Al8 Rh2 Ti1 [Immm], neutral Al-site vacancy (V(Al)) (next to 8 Al, 2 Rh and 2 Ti), 33-atom supercell
functional: r2SCAN
mean outward shift of the defect site's first shell of neighbours: -0.023 Å
largest shift of a host atom: 0.265 Å

ordered Si0.5Ge0.25Sn0.25 [Ama2]
functional: HSE06
calculated gap between filled and empty levels: 0.060 eV